First-principles data

Calculations on an O atom (bonded to 2 Ga and 1 Zn; 3.36 Å from the defect) at interstitial H (charge -1; as H on metal; nearest metals Zn at 1.7 Å, Zn at 1.7 Å, Ga at 2.5 Å, Zn at 3.0 Å and Ga at 3.2 Å) in amorphous In-Ga-Zn-O (In:Ga:Zn = 1:1:2) with r2SCAN meta-GGA (remark: such values missed their lab check; a learned potential made the glass; usually not the lowest form at this charge) yield a NQCC C_Q for ¹⁷O of -4.79 MHz and an asymmetry parameter of the nuclear quadrupole interaction of 0.55.

With LAK on r²SCAN geometries, we obtain for an O atom (bonded to 2 In and 2 Zn; 3.75 Å from the defect) at interstitial H (charge -1; as a hydroxyl; nearest metals Zn at 2.4 Å, Zn at 2.5 Å, Zn at 2.5 Å, Ga at 2.7 Å and In at 2.8 Å) in amorphous In-Ga-Zn-O (In:Ga:Zn = 5:1:6) (remark: such values missed their lab check; a learned potential made the glass; it may ionize in a larger cell; metals trap two of the electrons, and in HSE06 such forms are almost never as stable as charge +1; includes a lasting rearrangement of the glass) a NQCC C_Q for ¹⁷O of 1.39 MHz.

Calculations on an O atom (bonded to 3 In and 1 Ga; 3.48 Å from the defect) at an O vacancy holding one H (charge -1; as H on metal; the missing O was bonded to 1 In, 1 Ga and 2 Zn; nearest metals Zn at 1.9 Å, Zn at 2.1 Å, In at 2.7 Å, Ga at 2.7 Å and Zn at 3.1 Å) in amorphous-phase InGaZnO<sub>4</sub> with r2SCAN meta-GGA (remark: such values missed their lab check; a learned potential made the glass; metals trap two of the electrons, and in HSE06 such forms are almost never as stable as charge +1) yield a NQCC C_Q for ¹⁷O of 2.38 MHz and an asymmetry parameter of the nuclear quadrupole interaction of 0.37.

Calculations on an O atom (bonded to 1 In, 1 Ga and 1 Zn; 3.09 Å from the defect) at an O vacancy holding one H (charge -1; as H on metal; the missing O was bonded to 3 Ga; nearest metals Ga at 1.4 Å, Zn at 2.0 Å, Ga at 2.3 Å, Zn at 3.0 Å and Ga at 3.2 Å) in amorphous In-Ga-Zn-O (In:Ga:Zn = 1:2:1) with r2SCAN meta-GGA (remark: such values missed their lab check; a learned potential made the glass; metals trap two of the electrons, and in HSE06 such forms are almost never as stable as charge +1) yield a NQCC C_Q for ¹⁷O of 4.47 MHz and an asymmetry parameter of the nuclear quadrupole interaction of 0.71.